Computed values

Task: estimate the r2SCAN+rVV10 result for the Au(100) surface carrying 17.8 adsorbed fluorine atoms per nm², with no termination before adsorption (surface unit cell of 1.34 nm²) (remark: a rebuilt layer, which a real surface needn't reach; from a provisional projection).
Answer: mean ICOHP of the intact back bonds to Au before the modification (lifted surface Au bonded to 4 F of the added atoms) -0.83 eV and mean ICOHP of the intact back bonds to Au after the modification (lifted surface Au bonded to 4 F of the added atoms) -0.20 eV